We ran GGA-PBEsol on HfMo2C2N (P3m1) and found that its formation enthalpy is -0.50 eV/atom.